DFT results

Task: estimate the rev-vdW-DF2 result for adsorbed Ni(CO)4 on NiAl(110) (mixed Al/Ni termination, CH3 precoverage 3.2 nm⁻²) (lateral cell area: 0.94 nm²) (remark: it may split as it lands).
Answer: nearest-neighbour distance from adsorbate Ni to surface Ni 2.53 Å, nearest-neighbour Ni_ads–Al_surf distance 2.69 Å, nearest-neighbour C_ads–Ni_surf distance 1.79 Å, r_max(Ni–C), adsorbate-internal bonds 2.12 Å and r_max(C–O), adsorbate-internal bonds 1.18 Å